First-principles data

Formula, Case, Method, Remark, "Energy change from the stoichiometric interface (relative to O2 and H2 at 0 K, uncorrected) [eV per OH added]"
ferroelectric orthorhombic (Pca2_1) Hf₀.₅Zr₀.₅O₂(001) sandwiched between RuAl(110) electrodes under short-circuit conditions, "8 cation planes thick, ordered alloy, CsCl-type RuAl strained to fit the film, abrupt single-domain model, polarization counted from cubic fluorite, with 1/2 O added and 1/2 H added for each outermost cation at its top interface, polarized toward the top interface", RPBE on r2SCAN+rVV10 geometries, not checked against measurements; includes any change in the interface's reconstruction, -3.53